- Ca2CdAs2 (space group Cm): an estimate of the branch point (r2SCAN) branch-point energy relative to the valence band maximum 0.37 eV
- Cd3Te2S (space group Cc): an estimate of the branch point (r2SCAN) branch-point energy relative to the valence band maximum 0.99 eV